Computed values

tetragonal La2YNi2B2N3(100) (space group I4/mmm), t_film = 5.5 Å | r2SCAN meta-GGA | γ_surf 1.75 J/m2
tetragonal LaPtAlSi2(100) (space group I4mm), t_film = 13.0 Å | BEEF-vdW (remark: doubtful: it includes the strain energy of another functional's geometry) | γ_surf 1.05 J/m2
Nb8Fe (space group Fmmm), (010) surface, 14.5 Å film | DFT (PBEsol) | γ_surf 2.55 J/m2
hexagonal LaZnSi(11-20) (space group P63/mmc), t_film = 4.2 Å | DFT (PBEsol) | γ_surf 1.35 J/m2
Au3In3Sb (space group R-3), (10-11) surface, 13.2 Å film | r2SCAN+D3(BJ)-ATM (remark: doubtful: it includes the strain energy of another functional's geometry) | γ_surf 0.65 J/m2
Ti4Mo (space group I4/m), (101) surface, 8.7 Å film | HSE06 hybrid DFT (remark: doubtful: it includes the strain energy of another functional's geometry) | γ_surf 2.28 J/m2
monoclinic LiTiSi2O6(001) (space group C2/c), t_film = 5.0 Å | DFT (PBEsol) | γ_surf 1.53 J/m2
AuCu2Zn (space group I-4m2), (100) surface, 7.5 Å film | HSE06 hybrid DFT (remark: doubtful: it includes the strain energy of another functional's geometry) | γ_surf 1.22 J/m2